Formula  Space group  Case  Theory  Remark  Result
trigonal AsBr6CdTl  P312  neutral interstitial bromine (Br_i), 27-atom host supercell, chemical potentials taken from the elemental phases  MS-B86bl  doubtful: it includes the strain energy of another functional's geometry  defect formation energy 1.62 eV
monoclinic BrClCs2O6U2  Pm  -  GGA-PBEsol  -  static dielectric constant 10.5
rhombohedral BiLiSn3Te5(11-20)  R3m  d_slab = 8.8 Å  HSE  -  average distance from each atom to its closest neighbor 2.888 Å; vertical distance between the film's topmost and bottommost nuclei 6.911 Å; shortest nearest-neighbor distance 2.782 Å
orthorhombic HgSSe2Zn2  Imm2  -  r²SCAN  -  electron effective mass m* 0.09 m_e
AgInTe2  I-42d  Cd substituting for In, 1 in 8  HSE  doubtful: it includes the strain energy of another functional's geometry  ΔE_sub 0.80 eV
NbAu5  P2/m  -  PBEsol+DMFT  -  maximum dynamically screened moment of a d shell in the paramagnetic state 0.640 μB; largest instantaneous d-shell moment m_inst 1.902 μB; quasiparticle mass enhancement 1.338
Ca2ScRh7P3  I-4m2  Y substituting for Ca, 1 in 4  HSE  -  DOS near EF (about ±0.4 eV) 0.450 states/eV per atom
orthorhombic BaO2Zn(1 0 0)  Pnma  d_slab = 14.9 Å  HSE  -  ionization potential 3.75 eV